- Mo2SnC [P-6m2]: PBEsol+DMFT maximum long-time d-shell magnetic moment in the paramagnetic phase 0.154 μ_B, max. d-shell μ_inst 1.768 μ_B, quasiparticle mass enhancement 1.130
- Na2CN2 [C2/m]: r²SCAN0 calculated band gap 5.60 eV
- Cu4TiSe4 [I-42m]: DFT-LDA average volume per atom 18.7 Å³ per atom
- AuAg2Zn [P4/mmm]: optB88-vdW lowest zone-center optical phonon frequency (negative if imaginary) 84.19 cm^-1
- Hf2Ta2CN3 [P3m1], lattice parameters set to Hf2Zr2CN3 values: GGA-PBEsol room-temperature resistivity 59.4 micro-ohm cm
- IrPt [R-3m]: HSE lowest zone-center optical phonon frequency (negative if imaginary) 59.29 cm^-1
- Ba4SbBr5 [Immm]: vdW-DF-cx average volume per atom 41.3 Å³ per atom
- Cd2Ge2P3Sb [C2]: r²SCAN average volume per atom 24.5 Å³ per atom
- MgTiGa2 [P4/mmm], -0.8% uniaxial strain parallel to [001]: DFT-LDA density of states within about 0.2 eV of the Fermi energy 0.383 states/eV per atom, average band velocity magnitude at EF 5.225 10⁵ m/s, strain energy per atom 0.492 meV/atom, uniaxial stress σ (positive in tension) -1.275 GPa
- VIrCo [P6_3/mmc]: PBEsol+DMFT maximum long-time d-shell magnetic moment in the paramagnetic phase 0.167 μ_B, max. d-shell μ_inst 1.834 μ_B, quasiparticle mass enhancement 1.272
- Zr2Hf3Ir [R-3m]: mBEEF heat of formation -0.42 eV/atom
- TiRuRhGe [F-43m]: HSE12 (remark: doubtful: the cell is unstable against strain in DFT) stiffness matrix element C11 -175.7 GPa, stiffness matrix element C12 456.5 GPa, stiffness matrix element C44 94.02 GPa